| formula | space group | theory | unscreened intraband plasma energy [eV] | smallest principal Drude plasma energy ħω_p [eV] | energy of the lowest plasmon mode [eV] | −ε<sub>1</sub>/ε<sub>2</sub> at 633 nm | fraction of incident sunlight absorbed by an opaque specimen [%] | visible transmittance T<sub>vis</sub> at a film thickness of 10 nm [%] |
|---|---|---|---|---|---|---|---|---|
| Bi<sub>4</sub>AuRh<sub>3</sub>Sr<sub>2</sub> | P-4m2 | r2SCAN+rVV10 | 3.86 | 2.14 | 11.71 | 0.32 | 43 | 42 |